When CH$_3$N(CH$_3$)CH$_2$CHNCH$_3$ surface species on a CoSi$_2$(111) slab with silicon termination is calculated with detailed balance with unit sticking on optB88-vdW//rev-vdW-DF2 (remark: the same calculation in rev-vdW-DF2 missed its lab check on binding energies), the log10 of the rate constant for desorption in s⁻¹ at 200 °C is -0.8, the log10 of the rate constant for desorption in s⁻¹ at 300 °C is 2.8 and the log10 of the rate constant for desorption in s⁻¹ at 400 °C is 5.3.
When the aqueous equilibrium [Sc(HO2)2(H2O)4]⁺ + HO2⁻ ⇌ [Sc(HO2)3(H2O)3] + H2O (ligand, in any protonation state: peroxide) is calculated with ωB97M-V/SMD//B3LYP-D4 with 12 explicit outer waters (remark: this method missed its lab check; the method's mean absolute error on like measurements is 1.8 log units), the binding constant expressed as log10 K at 25 °C is 3.2 and the standard Gibbs energy of reaction (Δ$_r$G°) at 25 °C is -18.1 kJ/mol.
We ran LAK on r2SCAN geometries on heavily doped Si (Fd-3m) with C substituting for 0.463% of the host atoms (2.3×10²⁰ cm⁻³) (periodic dopants in the neutral charge state, lattice vectors of the r2SCAN-relaxed undoped host, spin-orbit effects omitted) (remark: not checked against measurements) and found that its scattering potential of the dopant for conduction electrons (product of cell volume and r.m.s. matrix element, wave vector change 0.39 Å⁻¹, 0.00 eV from the band edge) is 32 eV Å³.
When the gas-phase dissociation IrOBr → IrO + Br is calculated with r2SCAN-D4//ωB97X-D3(BJ) (remark: not checked against measurements; a ground state's spin is unsure), the energy required to break the bond at T = 0 K is 3.77 eV.
We ran rev-vdW-DF2 on O atom adsorbed on the clean Ni(111) surface (areal density of adsorbates: 1.20 nm⁻²) (remark: the same calculation in r2SCAN+rVV10 missed its lab check) and found that its adsorption energy E$_{ads}$ (negative = exothermic) is -5.56 eV and its E(adsorbate/surface) − E(surface) − ½E(O$_2$) is -2.48 eV.
When single Mo atom on freestanding pristine monolayer 1T-TiS$_2$ (adatom binding site, substrate supercell of 48 atoms) is calculated with r2SCAN+rVV10, the work function on the side with the atom is 5.39 eV.
We ran DFT-r2SCAN on Te impurity at the Σ9 (221)[1-10] symmetric tilt grain boundary in face-centered cubic Ag (solute at the Ag site with the most free volume, 1 atom per 0.76 nm²) (remark: this method missed its lab check) and found that its ΔE$_{seg}$ (bulk Ag substitutional reference, negative = exothermic segregation) is -0.25 eV.
We ran DFT-HSE06 on LaIr3Ge2 in P6/mmm (r2SCAN structure) and found that its ρ₀λ product along a (constant mean free path approximation) is 39.5 ×10⁻¹⁶ Ω m², its resistivity–mean free path product for transport along c, constant-λ approximation is 8.48 ×10⁻¹⁶ Ω m² and its product of bulk resistivity and electron mean free path ρ$_{0λ}$ (constant λ, conductivity averaged over directions) is 17.8 ×10⁻¹⁶ Ω m².
We ran ωB97M-V//ωB97X-D3(BJ) on gaseous Zn(dmae)2 (name: bis(2-dimethylaminoethoxo)zinc) and found that its energy change on relaxation and rearrangement of the cation after vertical ionization is -0.74 eV.
We ran r2SCAN on HSE06 geometries on a complex of H in an interstitial position and a F substitutional on O (H$_{\mathrm{i}}$–F$_{\mathrm{O}}$) in α-aluminium oxide (charge +1, spin 1/2, about C1 symmetry, nucleus: Al with 5 O at 1.86 to 1.95 Å, 1 H at 1.93 Å and 1 F at 2.03 Å, 1.93 Å from the atom with the most spin) (remark: this charge is never the stable one; the isotropic part lacks core polarization) and found that its ²⁷Al isotropic hyperfine coupling constant is -21.2 MHz and its b(²⁷Al) = (A$_∥$ − A$_{iso}$)/2 is 3.64 MHz.
We ran scalar-relativistic Hartree-Fock on an isolated neutral Ca–Ba atom pair (lowest-energy electronic solution found, vs. two non-interacting atoms) (remark: not checked against measurements) and found that its interaction energy at a separation of 1.3 Å is 70.96 eV, its interaction energy at a separation of 1.4 Å is 52.24 eV, its interaction energy at a separation of 1.5 Å is 39.07 eV, its interaction energy at a separation of 1.6 Å is 29.34 eV, its interaction energy at a separation of 1.8 Å is 16.75 eV and its interaction energy at a separation of 2 Å is 9.719 eV.
We ran DFT-HSE06 on polar orthorhombic (Pca21) ZrO2 with Sc on 6.25% of the cation sites and V on 6.25% of the cation sites (stress-free, one quasi-random Zr28Sc2V2O64 cell) (remark: not checked against measurements; the polar phase is strongly distorted) and found that its calculated E$_{gap}$ (counting any defect levels) is 3.66 eV.
When scission of surface-bound O$_2$ to 2 surface-bound O atoms on the Ni/Si termination of NiSi(111) is calculated with rev-vdW-DF2 (remark: this method missed its lab check; it probably has a faster way to split), the activation energy from the adsorbed reactant is 0.00 eV and the transition-state level on the energy profile, with the gas-phase reactant as zero is -3.15 eV.
We ran DD-RSH-CAM on Co in an interstitial position (Co$_{\mathrm{i}}$) in tetragonal rutile stannic oxide (remark: a lower state may be missing; this method missed its lab check on levels) and found that its free-to-bound emission linewidth at 300 K (electron capture in charge state +3) is 0.69 eV.
We ran optB88-vdW//r2SCAN+rVV10 on an inhibitor layer of benzenethiol (bound by PhSH → C6H5S* + ½ H2) on bare (111) face of copper (1.48 nm² periodic slab model) (remark: r2SCAN+rVV10 missed its lab check on layers' densities and losses; the full layer is bonded otherwise than a lone molecule) and found that its ΔE$_{rxn}$ per added molecule, 4.7 → 5.4 nm⁻² is -0.78 eV and its ΔE$_{rxn}$ per added molecule, 5.4 → 6.1 nm⁻² is 3.16 eV.
When the precomplex for the vapor-phase addition of CH$_3$C(O)OH to cyclic OSiH$_2$OSiH$_2$OSiH$_2$OSiH$_2$ forming CH$_3$C(O)OSiH$_2$OSiH$_2$OSiH$_2$OSiH$_2$OH (singlet; second reactant: a molecular model of a siloxane ring of four Si; surface modeled: silica) is calculated with PW6B95-D3(BJ)//ωB97X-D3(BJ) (remark: not checked against measurements), the relative enthalpy ΔH at 298 K (isolated reactants taken as zero) is -34.9 kJ/mol.
We ran DFT-HSE06 on wurtzite AlN co-doped with Li (12.5% of cation sites) and Ta (12.5% of cation sites) (fully relaxed, single Al$_{36}$Li$_6$Ta$_6$N$_{48}$ SQS) (remark: the same calculation in r2SCAN+rVV10 missed its lab check) and found that its ε$_∞$,⊥ is 4.80 and its extraordinary component of the high-frequency dielectric tensor, E ∥ c is 5.19.
When the gas-phase dissociative electron attachment e⁻ + IF5 → IF4⁻ + F is calculated with CCSD(T)//ωB97X-D3(BJ) (remark: not checked against measurements), the thermodynamic threshold energy at 0 K is -0.78 eV.
We ran r2SCAN+rVV10 on boron-doped wurtzite GaN (4.17% of cation sites) (biaxially strained (-1%) (0001) film, single Ga$_{46}$B$_2$N$_{48}$ SQS, coherent polarization reversal through the layered hexagonal phase) (remark: this method missed its lab check; real films switch at far lower fields) and found that its homogeneous-switching coercive field from the path's steepest slope, forward is 44.9 MV/cm and its intrinsic coercive field from the maximum slope of the switching path, backward is 44.9 MV/cm.
We ran HISS + transition-state theory with r2SCAN prefactors on H_i in amorphous InGaZnO$_4$ generated with a cooling rate of 270 K/ps (sample-averaged) (remark: a learned potential made the glass; the activation energy is too high, to judge by measurements) and found that its activation energy of the defect's diffusivity at charge +1, 100 to 400 °C is 1.39 eV.
We ran transition-state theory on CCSD(T)//PBE0-D3(BJ) on the gas-phase reaction SeF2 + NH3 → SeF(NH2) + HF (remark: not checked against measurements; the barrier from the reactants' complex may be much higher) and found that its log10 of the pseudo-first-order rate constant in s⁻¹ at 100 Pa of co-reactant and 200 °C is -8.8, its log10 of the pseudo-first-order rate constant in s⁻¹ at 100 Pa of co-reactant and 300 °C is -6.9 and its log10 of the pseudo-first-order rate constant in s⁻¹ at 100 Pa of co-reactant and 400 °C is -5.5.
When Nb on Si's site in alpha-quartz SiO2 in P3221 (net spin 0 μB at charge +1 and 1 μB at charge 0) is calculated with HISS + one-dimensional multiphonon theory with HSE06 coupling (remark: the carrier changes its orbital on the way; from an extrapolated curve; other routes probably dominate; depends on where the coupling is taken; such values missed their lab check badly, and real capture can be far faster), the electron capture cross section by direct multiphonon emission at 300 K for the defect in charge state +1 is 6.1e-20 cm².
We ran rev-vdW-DF2 on C$_2$H$_4$_ad → 2 CH$_2$_ad on Co(0001) (remark: this method missed its lab check) and found that its activation energy from the adsorbed reactant is 0.92 eV and its transition-state level on the energy profile, with the gas-phase reactant as zero is -0.23 eV.
When a Zn atom (bonded to 5 O; 3.70 Å from the defect) at an O vacancy holding one H (charge -1; as H on metal; the missing O was bonded to 2 In and 1 Ga; nearest metals Ga at 1.5 Å, In at 1.7 Å, In at 2.3 Å, Ga at 3.8 Å and In at 3.9 Å) in amorphous In-Ga-Zn oxide (In:Ga:Zn = 2:1:1) is calculated with HSE06 on r2SCAN geometries (remark: such values missed their lab check; a learned potential made the glass; metals trap two of the electrons, and in HSE06 such forms are almost never as stable as charge +1), the C_Q (e²qQ/h) of ⁶⁷Zn is -11.0 MHz.